Computed values

substrate-free HfO2 film with a thickness of 8 cation layers, cut parallel to the (101) plane of the polar Pca21 crystal, polar axis c, with 1 × (O replaced by N on the positive face and O replaced by F on the negative face) per 36 Å² cell by one-shot HSE06 on r²SCAN+rVV10 orbitals and geometries (remark: this method missed its lab check; the k-mesh can miss a band edge) => E_vac − E_VBM(bulk) at the positive polar surface 7.62 eV, E_vac − E_VBM(bulk) at the negative polar surface 8.34 eV
free-standing (112) slab of tetragonal (P42/nmc) ZrO2 with 8 cation layers, indexed on a 3.6 × 3.6 × 5.2 Å cell, bare by HSE06 on r²SCAN+rVV10 geometries (remark: not checked against measurements; it may have no barrier to the lower form; only metastable; the k-mesh can miss a band edge) => VBM depth below the mean vacuum level of the two faces 6.25 eV, electron affinity χ (two-surface average) 1.29 eV, computed electronic band gap (counting any surface states) 4.95 eV
freestanding (011)-oriented monoclinic Hf0.5Zr0.5O2 (P21/c) thin film with a thickness of 8 cation layers, Hf and Zr in alternate planes, at +1.5% biaxial strain, bare by HSE06 on r²SCAN+rVV10 geometries (remark: this method missed its lab check; the k-mesh can miss a band edge) => ionisation energy from the bulk band edge (face with the higher vacuum level) 6.86 eV, ionisation potential from the bulk valence band maximum at the lower-vacuum-level face 6.84 eV